{"compound": "K₂Pb₇", "space_group": "P3̄m1", "method": "GGA-PBE", "lattice constant a [Å]": 6.949, "lattice constant c [Å]": 7.849, "density [g/cm³]": 7.732, "mean distance to the nearest neighbour [Å]": 3.426, "mean distance from K to its 18 nearest neighbours [Å]": 4.178}
{"compound": "hexagonal MoSi₂", "system": "B_Si, 1 in 18", "method": "GGA-PBEsol", "lattice constant a [Å]": 4.566, "lattice constant c [Å]": 6.486, "mean distance from the doped site to its 10 nearest neighbours [Å]": 2.538, "change in volume per atom [%]": -1.571}
{"compound": "GaBP₂", "space_group": "R3m", "method": "GGA-PBE", "lattice constant a [Å]": 3.546, "lattice constant c [Å]": 17.74, "density [g/cm³]": 3.673, "mean distance to the nearest neighbour [Å]": 2.084, "mean distance from Ga to its 4 nearest neighbours [Å]": 2.292}
{"compound": "MgZn4O5", "space_group": "Cm", "method": "GGA-PBEsol", "lattice constant a [Å]": 10.68, "lattice constant b [Å]": 3.231, "lattice constant c [Å]": 7.884}
{"compound": "TiMoN₂", "space_group": "P3m1", "system": "O_N (site 2 of 4), 6.25% O", "method": "GGA-PBE", "lattice constant a [Å]": 2.872, "lattice constant c [Å]": 11.14, "mean distance from the doped site to its 6 nearest neighbours [Å]": 2.218, "change in volume per atom [%]": 0.208}
{"compound": "In2Ga2PSb3", "space_group": "Pmm2", "method": "GGA-PBE", "lattice constant a [Å]": 4.400, "lattice constant b [Å]": 4.425, "lattice constant c [Å]": 12.57, "density [g/cm³]": 5.194, "mean distance to the nearest neighbour [Å]": 2.658, "mean distance from Sb to its 4 nearest neighbours [Å]": 2.756}
{"compound": "Fe₆GaBi", "space_group": "P6̄m2", "method": "GGA-PBEsol", "lattice constant a [Å]": 5.310, "lattice constant c [Å]": 4.235}
{"compound": "Mn₃Ge", "space_group": "Pm3̄m", "method": "GGA-PBEsol", "lattice constant a [Å]": 3.592, "density [g/cm³]": 8.506, "mean distance to the nearest neighbour [Å]": 2.540, "shortest distance between two atoms [Å]": 2.540}